First-principles data

Pca2₁ ZrO2 with 6.25% Ga on cation sites, compensated by vacancies on 1.56% of O sites, biaxially strained (+1%) (001) film, single Zr30Ga2O63 SQS, coherent polarization reversal, O-crossing path through Pbcm (cation planes traversed)
functional: GGA-PBEsol
remark: not checked against measurements
switching barrier: 138.1 meV per formula unit
energy of the reversed state relative to the start, with the dopants left in place: 7.8 meV per formula unit
spontaneous polarization (half the charge switched along c): 71.9 μC/cm²

α-Al2O3(0001) bearing 15.3 bridging OH per nm² (hydroxylated), reaction O-Si(OEt)3* + H2O → O-Si(OH)(OEt)2* + EtOH (co-reactant's ligand exchange; following O-H* + Si(OEt)4 → O-Si(OEt)3* + EtOH; the grafted Si is bonded to one O of the surface), in-plane supercell area of 1.37 nm²
functional: r2SCAN+rVV10
highest occupied level of the slab (before the step, relative to vacuum): -5.30 eV
lowest unoccupied level of the slab (before the step, relative to vacuum): -0.42 eV
change in the cell's outward dipole (at the transition state, from the surface before the step): -0.41 e Å

non-crystalline Ga-Zn oxide of metal composition Ga:Zn = 1:5, O atom (bonded to 4 Zn; 3.54 Å from the defect) at an O vacancy (charge +2; the missing O was bonded to 1 Ga and 2 Zn; nearest metals Zn at 2.2 Å, Zn at 2.3 Å, Ga at 2.7 Å, Ga at 3.1 Å and Zn at 3.3 Å)
functional: r²SCAN
remark: such values missed their lab check; a learned potential made the glass; includes a lasting rearrangement of the glass
quadrupole coupling C_Q of ¹⁷O: 2.53 MHz
field-gradient asymmetry η: 0.85

SiO2(101) (α-cristobalite, 4.9 single silanols/nm²), band of the Si-O stretch of OH bonded to Si (mixed with the motion of the slab's own bonds; the higher in wavenumber of 2 such; 2 modes per cell) at the reacting site after the step O-Ru(C5H5)* + HCOOH → O-Ru(O2CH)* + CpH (earlier: RuCp2 binds at O-H and loses Cp as CpH), in-plane cell area of 1.6 nm²
functional: GGA-PBEsol
remark: not checked against measurements; the product may have lower forms
infrared intensity (per cell, field normal to the surface): 34 km/mol

ordered Mg0.5Zn0.5Se [No. 115], tungsten replacing magnesium, alloy with an ordered atomic arrangement
functional: HSE
emission width at 300 K (electron capture at charge +2): 0.36 eV

fluorinated monoclinic ZrO2(-111) surface at a F coverage of 18.0 nm⁻², top Zr atom (originally bonded to 6 F; already out on the surface, 6.4 Å from its lattice site) carrying 1 H (the surface has 1 F fewer), rebuilt surface, 1.33 nm² simulation cell
functional: r2SCAN+rVV10
remark: includes a rearrangement of the surface; the surface has many rebuilt forms, and lower ones may exist; the surface is metastable, as it has a lower form
Bader charge of the Zr atom: 2.74 e
outward displacement of the Zr atom: -2.73 Å
length of the Zr atom's shortest bond to the surface: 2.02 Å
number of the Zr atom's remaining bonds to the surface: 6

reaction ScCp2Cl* → ScCp2* + Cl* on Al/Sc-terminated Al3Sc(111) precovered with 10.3 H per nm², in-plane cell area 2.03 nm²
functional: harmonic transition-state theory on optB88-vdW//rev-vdW-DF2
remark: the same calculation in rev-vdW-DF2 missed its lab check on clean surfaces' barriers; any barrier to entering the layer is left out; may be too fast, as any rise to the separated fragments isn't counted
log10 of the reaction probability per collision from the gas (300 °C, if the layer doesn't block it): 0.0

Mn on an Al site at the Al-terminated θ-CuAl2(001)/N-terminated WC-type TaN(0001) coincidence interface, area per solute 1.08 nm², supercell with 3:15 surface cells, rotation angle 15°, in-plane strains in TaN of 0.1% and -3.7%
functional: RPBE
remark: the same calculation in r2SCAN missed its lab check; an idealized interface, with no sites tried inside the TaN; may depend strongly on the coverage; the conductor would break within itself first; the fracture surfaces are metastable
Rice-Wang change in the work of separation per solute atom (negative if embrittling) (solute on the CuAl2 fracture surface): -0.26 eV

non-crystalline In-Ga oxide of metal composition In:Ga = 1:1, O atom (neighbours Ga at 1.89 Å (which has 4 O), Ga at 1.93 Å (4 O), Ga at 1.97 Å (5 O); 2.45 Å from the defect) at an O vacancy holding two H (charge 0; as two H on metals; the missing O was bonded to 3 Ga; nearest metals Ga at 1.6 Å, Ga at 2.1 Å, Ga at 2.4 Å, In at 3.3 Å and Ga at 3.4 Å)
functional: r2SCAN ΔSCF
remark: not checked against measurements; a learned potential made the glass; includes a lasting rearrangement of the glass
core-level O 1s binding-energy shift (relative to its element's mean in the defect-free film): 1.01 eV

wurtzite GaN [P63mc], Sc on Ga's site next to interstitial N, charge +1, spin 1, about Cs symmetry, nucleus: Sc with 6 N at 2.03 to 2.64 Å, part of the defect, 2.12 Å from the atom with the most spin
functional: PBEsol on HSE06 geometries
remark: not checked against measurements
quadrupole coupling eQVzz/h of ⁴⁵Sc: -41.6 MHz

BH3* dissociation to BH2* + H* on I/Mo(321) with 6.3 I atoms/nm², in-plane cell area 1.11 nm²
functional: rev-vdW-DF2
B-H distance in the transition state (breaking bond): 1.70 Å
magnitude of the transition state's imaginary frequency (rigid slab): 461 cm-1
net Bader charge on the adsorbate in the transition state: -0.91 e
zero-point correction to the forward barrier: -0.06 eV

amorphous In-Ga-Zn oxide (In:Ga:Zn = 3:1:1), O atom (bonded to 3 In; 3.76 Å from the defect) at interstitial H (charge -1; as H on metal; nearest metals Zn at 1.6 Å, Ga at 1.8 Å, In at 3.1 Å, In at 3.3 Å and In at 3.3 Å)
functional: HSE06 on r2SCAN geometries
remark: such values missed their lab check; a learned potential made the glass; usually not the lowest form at this charge
quadrupole coupling C_Q of ¹⁷O: 6.05 MHz